Computed values

Q: What does r2SCAN+rVV10 give for AgAl5S8 (F-43m)?
A: The net moment is 0.00 μB per atom.

Task: estimate the DFT-r2SCAN result for a (10-11)-oriented surface of Mg2CoZn3 (R-3m).
Answer: surface energy 1.32 J/m²

Q: What does DFT-r2SCAN give for Li4BaPd2 (P42/mnm)?
A: The product of λ and the phonons' mean square energy in r2SCAN, with any correction for spin-orbit coupling is 136 meV² and the logarithmic mean energy of the phonons that couple in r2SCAN, with any correction for spin-orbit coupling is 12.4 meV.

Task: estimate the DFT-r2SCAN result for Sr2Zn5Al5 (Pmmm).
Answer: London penetration depth without defects in r2SCAN, with any correction for spin-orbit coupling 42 nm, coherence length without defects in r2SCAN, with any correction for spin-orbit coupling 1978 nm, product of λ and the phonons' mean square energy in r2SCAN, with any correction for spin-orbit coupling 190 meV² and logarithmic mean energy of the phonons that couple in r2SCAN, with any correction for spin-orbit coupling 16.9 meV

Task: estimate the r2SCAN, with a core hole result for Sr3Al2O6 (I4/mmm) (element: O).
Answer: mean O 1s binding energy with a core hole 528.92 eV and range of the O 1s binding energies over the sites 0.14 eV

Task: estimate the r2SCAN+rVV10 result for CuSbS3 (R-3).
Answer: energy of formation -0.25 eV per atom

Task: estimate the DFT-r2SCAN result for ZnSiAsP (Cc).
Answer: energy of formation -0.34 eV per atom

Q: What does Boltzmann transport at a constant relaxation time (r2SCAN's bands fitted to HSE06's, with spin-orbit coupling) give for Sn4TeS3 (Pm) (temperature: 600, bands: hse06, doping: 19)?
A: The Seebeck coefficient with 10¹⁹ holes per cm³ at 600 K from the bands alone is 323 μV/K, the conductivity mass with 10¹⁹ holes per cm³ at 600 K is 0.41 mₑ, the complexity factor with 10¹⁹ holes per cm³ at 600 K is 1.8, the peak power factor with holes at 600 K for 10 fs is 11.7 μW/(cm K²), the peak power factor with holes at 600 K for 10 fs along the best axis is 25.1 μW/(cm K²) and the ratio of the best axis's peak power factor with holes at 600 K to the worst axis's at that doping is 70.7.

Q: What does r2SCAN+rVV10 give for Tm3Ni2Hg2 (Cmmm)?
A: The energy of formation is -0.57 eV per atom.

Q: What does Boltzmann equation in r2SCAN give for SrCu2GeS4 (P3221)?
A: The share of the lattice thermal conductivity that is tunnelling between modes at 300 K by the Boltzmann equation in r2SCAN is 12.31 %, the ratio of the best direction's lattice thermal conductivity to the worst's at 300 K by the Boltzmann equation in r2SCAN is 1.07, the lattice thermal conductivity in r2SCAN at 300 K in the worst direction is 1.66 W/(m K), the mean width of the phonons, as a share of their frequency, at 300 K by the Boltzmann equation in r2SCAN is 4.26 % and the mean lattice thermal conductivity at 300 K by the Boltzmann equation in r2SCAN is 1.73 W/(m K).

Task: estimate the r2SCAN, of the electrons alone, at long wavelengths result for ordered Mg0.25Hg0.75Te (P-43m).
Answer: birefringence 0.000 and refractive index 3.271

Task: estimate the DFT-r2SCAN result for a (210)-oriented surface of CuAgZn2 (Fm-3m).
Answer: work function 4.42 eV

Q: What does DFT-r2SCAN give for A-type yttrium oxide?
A: The density is 5.54 g/cm³, the energy above competing phases is 55 meV/atom and the cohesive energy is 7.17 eV/atom.
In experiments on Y2O3 (cubic, Ia-3), the density is 5.03 g/cm³ (X-ray density) and the cohesive energy is 7.2726 eV per atom (0 K).

Q: What does DFT-HSE06 give for Dy3GaO6 (Cmc21) (remark: 4f levels left out)?
A: The calculated band gap is 5.34 eV.

Q: What does DFT-HSE06 give for YInSe3 (R3m)?
A: The calculated least direct gap is 1.49 eV.

Task: estimate the HSE06, intrinsic part, bands filled at 300 K result for TiAs (P63/mmc) (remark: two meshes differ by 9).
Answer: spin Hall conductivity in HSE06 with the spin along its own flow 11 ħ/e S/cm

Q: What does r2SCAN with independent particles and HSE06's gap give for chalcopyrite In0.5Ga0.5P (I-42d) (gap: HSE06, wavelength: 775, thickness: 500)?
A: The spread of the onset of absorption between polarisations is 0.01 eV, the absorption coefficient at 775 nm is 0.00 per μm, the limiting solar efficiency of a film 500 nm thick is 21.3 % and the electronic permittivity by independent particles is 9.07.

Q: What does DFT-r2SCAN give for MnFe4B2P (I4/mcm)?
A: The shear modulus is 122 GPa and the Young's modulus is 302 GPa.

Q: What does DFT-r2SCAN give for the (110) surface of Ta2Be (I4/mcm)?
A: The surface energy is 3.15 J/m².

Q: What does the bands' velocities (r2SCAN, with PBEsol's spin-orbit correction) give for L21 Ni2HfAl?
A: The plasma energy in r2SCAN, with any correction for spin-orbit coupling is 4.61 eV.

Q: What does DFT-r2SCAN give for Dy2NiAs2 (P63/mmc) (remark: 4f levels left out)?
A: The calculated band gap is 0.00 eV.

Task: estimate the DFT-r2SCAN result for PbPdBr6 (C2/c).
Answer: shear modulus 7 GPa and Young's modulus 19 GPa

Task: estimate the Boltzmann equation in r2SCAN+rVV10 result for InAl2As3 (Cc).
Answer: share of the lattice thermal conductivity that is tunnelling between modes at 300 K by the Boltzmann equation in r2SCAN 0.48 %, ratio of the best direction's lattice thermal conductivity to the worst's at 300 K by the Boltzmann equation in r2SCAN 1.17, lattice thermal conductivity in its worst direction at 300 K by the Boltzmann equation in r2SCAN 18.62 W/(m K), mean width of the phonons, as a share of their frequency, at 300 K by the Boltzmann equation in r2SCAN 0.38 % and mean lattice thermal conductivity in r2SCAN with dispersion forces at 300 K 20.1 W/(m K)

Q: What does AMSET without the carriers' screening of phonons (r2SCAN's bands fitted to HSE06's, with spin-orbit coupling) give for BeZnSn2As4 (I-4)?
A: The mobility of holes at 900 K by AMSET is 85 cm²/(V s), the peak power factor with holes at 900 K by AMSET is 58.3 μW/(cm K²), the Seebeck coefficient with 10¹⁹ holes per cm³ at 900 K by AMSET is 415 μV/K, the peak figure of merit with holes at 900 K for an assumed lattice is 1.75, the mobility of holes at 900 K by AMSET along the second-best axis is 87 cm²/(V s) and the rate at which polar phonons scatter holes in the pure crystal at 900 K is 40.8 per ps.

Task: estimate the DFT-r2SCAN result for a (001)-oriented surface of Zr6Ge2O (P4/mnc).
Answer: surface energy 1.53 J/m²

Task: estimate the r2SCAN+rVV10 result for NaPb4S5 (Immm).
Answer: volume 24.9 Å³ per atom

Q: What does a fit to the RPA's screening (on r2SCAN's bands) give for CuHg2AlS4 (I-4)?
A: The inverse range of the screening is 1.24 Å⁻¹.

Task: estimate the DFT-HSE06 result for Ba4SrO5 (I4/m).
Answer: calculated band gap 3.44 eV

Q: What does DFT-r2SCAN give for PbAl4O7 (Pmn21)?
A: The bulk modulus is 49 GPa.

Q: What does r2SCAN+U give for Ba2GdCu3O6 (P4/mmm)?
A: The energy of formation is -2.17 eV per atom.

Task: estimate the DFT-r2SCAN result for a (110)-oriented surface of TiGeO4 (I41md).
Answer: surface energy 0.96 J/m²

Task: estimate the PBE0 result for TmBiO3 (R3c).
Answer: density 9.02 g/cm³ and energy above competing phases 41 meV/atom